| Crystal | Case | Theory | Remark | O 1s BE shift vs. mean O BE of the defect-free film [eV] |
|---|---|---|---|---|
| InGaZnO4 quenched into the amorphous state at 270 K ps⁻¹ | O atom (neighbours Zn at 1.98 Å (which has 4 O), Zn at 2.18 Å (4 O), In at 2.21 Å (6 O), In at 2.25 Å (6 O); 1.75 Å from the defect) at an O vacancy holding one H (charge +1; as H on metal; the missing O was bonded to 1 In, 1 Ga and 2 Zn; nearest metals Ga at 1.9 Å, Zn at 2.0 Å, In at 2.1 Å, Zn at 2.6 Å and Ga at 3.5 Å) | r2SCAN ΔSCF | not checked against measurements; a learned potential made the glass; without the cell's charged background, about 0.2 eV higher per unit of positive charge | -0.30 |